Q: What does r²SCAN+rVV10 give for the removal of one surface atom as H2O(g) on H-covered rutile SnO2(110) at 4.7 H/nm², starting from the bare surface (1.29 nm² cell) (remark: not checked against measurements; a rebuilt layer, which a real surface needn't reach; an upper bound; electrons probably enter the slab's conduction band, so it's sensitive to the cell and method; sensitive to the slab's thickness)?
A: The removal energy (at the easiest site found, with any ligands taken from the surface) is 1.79 eV.

Task: estimate the ωB97X-D3(BJ) result for the B(CH3)(OH)2 + H2O → B(OH)3 + CH4 protolysis transition state in the gas phase (singlet path).
Answer: H-C distance (forming bond) 1.41 Å and H-C Mayer bond order (forming bond) 0.39

Task: estimate the r²SCAN on HSE06 geometries result for a complex of substitutional F on the O site and substitutional W on the Hf site in HfZrO4 (Pc) (polar orthorhombic phase, Hf and Zr in alternate (001) planes, charge 0, spin 3/2, on the O site with 2 Hf and 1 Zr at a mean 2.11 Å, about C1 symmetry, nucleus: Zr with 7 O at 2.04 to 2.29 Å, 3.42 Å from the atom with the most spin) (remark: not checked against measurements).
Answer: quadrupole coupling eQVzz/h of ⁹¹Zr 17.9 MHz

Task: estimate the PBEsol result for Al_i at the pure edge dislocation, b = (1/2)⟨110⟩, in Al (Fm-3m) (Burgers vector 1/2⟨110⟩, line along ⟨112⟩, glide plane (111), one defect per 9.8 Å of line).
Answer: distance of its best site from the core's centre 1.2 Å and excess Voronoi volume of its best site in the clean core 4.2 %

Q: What does r2SCAN give for an O atom (bonded to 1 Ga and 3 Zn; to 1 Ga and 2 Zn without the defect; 2.61 Å from the defect) at an O vacancy holding one H (charge -1; as H on metal; the missing O was bonded to 4 Zn; nearest metals Zn at 1.7 Å, Zn at 2.0 Å, Zn at 2.3 Å, Zn at 2.7 Å and Zn at 3.3 Å) in amorphous Ga-Zn oxide (Ga:Zn = 1:2) (remark: not checked against measurements; a learned potential made the glass; it may ionize in a larger cell; metals trap two of the electrons, and in HSE06 such forms are almost never as stable as charge +1; includes a lasting rearrangement of the glass; without the cell's charged background, about 0.2 eV higher per unit of positive charge; with the core hole its sign may differ)?
A: The initial-state O 1s binding-energy shift (relative to its element's mean in the defect-free film) is 0.23 eV and the initial-state O 1s binding-energy shift (relative to the same atom without the defect) is 0.53 eV.

Q: What does r²SCAN on HSE06 geometries give for a complex of substitutional vanadium on the Si site and a Si monovacancy in 4H-SiC (4H polytype, charge -2, spin 1/2, on the hexagonal site of Si and the quasi-cubic site of Si, about C1 symmetry, nucleus: V with 4 C at 1.77 to 2.08 Å, part of the defect, 4.38 Å from the atom with the most spin) (remark: transition-metal guests' couplings missed their lab check; the ground state is unsure; the orbital term is left out, and may be large)?
A: The isotropic ⁵¹V hyperfine coupling a is -0.76 MHz and the axial ⁵¹V hyperfine coupling b (A∥ = a + 2b) is 2.62 MHz.

Q: What does HSE06-D3(BJ)//r²SCAN+rVV10 give for the etch step *OH + *OH → *O + H2O(g) (H2O forming from OH and a neighbouring OH; once the site has reacted with 2 HCl) on h-La2O3(0001), bare (1.20 nm² cell) (remark: not checked against measurements; other bonds change too)?
A: The desorption energy of the gaseous product is 0.73 eV.

Q: What does r²SCAN+rVV10 give for a C atom (in C5H5MgO3; bonded to H, O and 2 C; one of 2 alike) of the adsorbed product of the step O-Mg(C5H5)* + O3 → O-Mg(C5H5O3)* (earlier: MgCp2 binds at O-H and loses Cp as CpH) on hydroxylated MgO(111) surface with 13.1 bridging OH groups per nm² (coverage 1.09 per nm²) (remark: the product may have lower forms)?
A: The bond length C-H is 1.10 Å, the bond length C-O is 1.44 Å, the shortest bond length C-C is 1.50 Å, the longest bond length C-C is 1.57 Å and the height above the adsorbate-free surface's top heavy atom is 3.1 Å.

Q: What does PBEsol give for the band of the symmetric C-H stretch of CH2 bonded to C and Zn (one mode per cell) at the reacting site before the step O-H* + O-ZnEt* → (O)2Zn* + C2H6 (earlier: ZnEt2 binds at O-H and loses Et as C2H6) on OH-terminated amorphous InGaZnO4 (6.9 OH nm⁻²) (1.2 nm² cell) (remark: not checked against measurements; one small patch, and a learned potential made the glass; rough, from few k-points)?
A: The infrared intensity (per cell, summed over both in-plane directions) is 6.1 km/mol.

Q: What does r²SCAN+rVV10 give for a surface Hf atom (bonded to 3 O and 4 F, and to O of the adsorbate; 2.1 Å below the adsorbate-free surface's top heavy atom) beside intact adsorbed CoCp(CO)2 on fluorinated monoclinic HfO2(-111), with 18.3 F per nm² (coverage 0.76 per nm²) (remark: the surface is metastable, as it has a lower form; a bond of the surface opens)?
A: The shortest bond length Hf-O is 1.95 Å, the longest bond length Hf-O is 2.24 Å, the shortest bond length Hf-F is 2.04 Å, the longest bond length Hf-F is 2.43 Å and the bond length Hf-O (to the adsorbate) is 2.32 Å.

Q: What does r2SCAN give for a single H substituting for one O in amorphous Ga–Sn oxide of composition Ga:Sn = 1:1 (charge -1, with H bonded to Sn at 1.79 Å, Sn at 1.94 Å, and 2.71 Å from the nearest O) (remark: a learned potential made the glass; this method's wavenumbers just missed their lab check)?
A: The highest harmonic wavenumber of H is 1759 cm-1 and the Bader charge of H is -0.43 e.

Q: What does HSE06 give for a complex of substitutional Hf on the Si site and a N monovacancy in β-Si3N4 (on the N site with 3 Si neighbours at a mean 1.74 Å, net spin 0 μB at charge -1 and 1 μB at charge -2, in a metastable form at charge -1) (remark: such energies were too low in their lab check)?
A: The vertical emission energy if radiative (electron capture at charge -1) is 0.55 eV, the vertical photoionization energy (electron release from charge -2) is 1.86 eV, the vertical emission energy if radiative (hole capture at charge -2) is 3.90 eV and the vertical photoionization energy (hole release from charge -1) is 5.22 eV.

Q: What does ωB97M-V/SMD//B3LYP-D4 give for the Si–H bond of Si(GeH3)3–H, a SiGe cluster model, cleaved by OH⁻ with N(CH3)4⁺ in water (3 further explicit waters, etchant at 1 mol/L, its parts already together, associative path) (remark: this method missed its lab check)?
A: The Gibbs energy of the reactant complex relative to the separated reactants (25 °C) is 20.9 kJ/mol, the Gibbs energy of the first transition state relative to the separated reactants (Si-O forms, 25 °C) is 46.2 kJ/mol, the Gibbs energy of the intermediate relative to the separated reactants (adduct, 25 °C) is 21.3 kJ/mol, the Gibbs energy of the second transition state relative to the separated reactants (Si-H breaks and H transfer, 25 °C) is 81.4 kJ/mol and the Gibbs energy of the product complex relative to the separated reactants (25 °C) is -62.8 kJ/mol.

Task: estimate the LAK on r²SCAN geometries result for an O atom (neighbours Ga at 1.94 Å (which has 3 O), Ga at 1.94 Å (5 O), In at 2.12 Å (6 O); 3.54 Å from the defect) at an O vacancy (charge 0; the missing O was bonded to 3 Ga; nearest metals Ga at 1.9 Å, Ga at 2.2 Å, Ga at 2.4 Å, Ga at 2.6 Å and Ga at 3.9 Å) in amorphous indium-gallium oxide (1:5 In:Ga) (remark: such values missed their lab check; a learned potential made the glass).
Answer: quadrupole coupling C_Q of ¹⁷O 3.08 MHz and field-gradient asymmetry η 0.68

Q: What does r2SCAN give for C trapped at a vacancy of Ta in TaB2 (P6/mmm) (C next to 3 B, host B displaced off the lattice sites, including the vacancy's formation, C taken from diamond, removed Ta referred to the pure element) (remark: not checked against measurements; the real crystal is probably full of vacancies, unlike this ideal one)?
A: The solution energy (without zero-point energy) is 4.73 eV.

Task: estimate the HSE06+D3(BJ) result for a V_O–Cl complex near the a-HfO2/1L-WSe2 interface (2.0 Å into the amorphous HfO2 from interface 1) (remark: one site in one model; the defect moves or rebonds away from this site; includes a wider rearrangement of the stack; a lower structure may be missing; not checked against measurements).
Answer: passivation reaction energy (negative if exothermic) exchanging atoms with Cl2 molecules (Fermi level at mid-gap of monolayer WSe2) -3.28 eV and passivation reaction energy (negative if exothermic) from HCl, releasing 1/2 H2 (Fermi level at mid-gap of monolayer WSe2) -2.31 eV

Q: What does r²SCAN molecular dynamics give for one impact of a neutral 50 eV Ar atom on amorphous SiO2 with 1.4 free OH groups per nm² (incident at 30° from the normal, on a line that passes 1.65 Å from O 0.6 Å below the top and 1.90 Å from Si 1.2 Å below the top, slab at 0 K) (remark: one trajectory, not a mean; a learned potential made the glass)?
A: The greatest recoil energy of any of the slab's H atoms is 0.35 eV.

Task: estimate the r²SCAN+rVV10 with HSE06 band edges result for Pb on Sb's site in rhombohedral Sb2Te3 (R-3m) (remark: this method missed its lab check).
Answer: highest stable charge 0.00 e and lowest stable charge -1 e

Q: What does LDA give for a bilayer of MoSSe (S-Mo-Se from the bottom) on MoSSe (Se-Mo-S from the bottom) in AbA AbA stacking (at -2% biaxial strain, sites lettered from the bottom, anions in capitals) (remark: not checked against measurements)?
A: The energy relative to AbA BcB stacking is 71.05 meV per unit cell and the interlayer spacing between the facing atomic planes is 3.645 Å.

Q: What does r²SCAN+rVV10 with HSE06 band edges give for substitutional Sb on the Cd site in Mg3CdTe4 (P-43m) (an ordered alloy) (remark: spin-orbit coupling matters here, and is left out; a charge may not be stable; the host's gap may be too narrow)?
A: The transition level above valence band (+2/+1) is 0.22 eV and the transition level below conduction band (+2/+1) is 2.53 eV.

Task: estimate the PBEsol on rescaled r²SCAN geometries result for an extra C atom in amorphous Ru72B28 (in one cell, at the highest saddle of the easiest endless path, with nearby atoms Ru 1.92, Ru 1.96, Ru 2.01, Ru 2.03, Ru 2.05 Å away, without zero-point energy) (remark: not checked against measurements; a site's energy may be too low, if the glass itself settled; a most stable site has a host atom moved to another place, and a lower one may have been missed; for H in metallic glasses such barriers are mostly above the measured ones; a learned potential made the glass).
Answer: activation energy of diffusion 2.04 eV

Q: What does HSE06 on r²SCAN geometries give for H_i at the 30° Te-core Shockley partial in CdTe (F-43m) (Burgers vector 1/6⟨112⟩, line along ⟨110⟩, glide plane (111), lowest core structure found, one defect per 18.5 Å of line) (remark: the same calculation in r2SCAN missed its lab check in Si; includes the potential of a charged line, which depends on the cell)?
A: The binding energy to the dislocation (positive if they attract, charge +1) is 1.23 eV.

Q: What does G0W0@ωB97X-D3(BJ)//ωB97X-D3(BJ) give for gaseous TeCl(NHtBu) (name: (tert-butylamido)chlorotellurium) (remark: not checked against measurements)?
A: The binding energy of occupied level 8 (counted from the highest, with levels of like energy grouped) is 13.2 eV, the binding energy of occupied level 9 (counted from the highest, with levels of like energy grouped) is 13.4 eV, the binding energy of occupied level 10 (counted from the highest, with levels of like energy grouped) is 13.7 eV, the binding energy of occupied level 11 (counted from the highest, with levels of like energy grouped) is 14.2 eV, the binding energy of occupied level 12 (counted from the highest, with levels of like energy grouped) is 14.6 eV and the binding energy of occupied level 13 (counted from the highest, with levels of like energy grouped) is 15.5 eV.

Task: estimate the DD-RSH-CAM result for interstitial Fe in polar orthorhombic ZrO2 (remark: a lower state may be missing; less sure for a partly filled d or f shell; this method missed its lab check).
Answer: transition level above valence band (+4/+3) 0.46 eV, transition level below conduction band (+4/+3) 6.02 eV, transition level above valence band (+3/+2) 3.26 eV, transition level below conduction band (+3/+2) 3.22 eV, transition level above valence band (+2/+1) 4.55 eV and transition level below conduction band (+2/+1) 1.93 eV